First-principles data

Calculations on YAl(BO3)2(10-14) (R-3) with DFT-r2SCAN yield a semilocal ionisation energy of 7.44 eV and a semilocal electron affinity of 1.30 eV.